Simulation summary

Crystal; Space group; System; Theory; Result
WMoO₆; No. 6; isolated sheet, 1-layer; rev-vdW-DF2; cleavage energy 0.30 J/m²
FeRu₃; No. 194; -; PET-OMat-S (machine-learned potential); bulk modulus 263 GPa
La₂LuYO₆; No. 6; -; DFT-LDA; formation energy -3.90 eV per atom
NaTl-type LiCd (111) surface; -; 15.5 Å thick film; DFT (PBEsol); density of states within about 0.2 eV of the Fermi level 0.365 states/eV per atom